DFT results

According to MACE-MPA-0 (machine-learned potential), Bi2ScAlO6 (space group P4/mmm) (remark: without LO-TO splitting) has a highest Γ-point phonon frequency of 700 cm⁻¹.
According to GGA-PBE, Al2AsSb (space group R3m, no. 160) (biaxially strained by +0.8% in the (0001) plane) (remark: without LO-TO splitting) has a highest Γ-point phonon frequency of 343 cm⁻¹.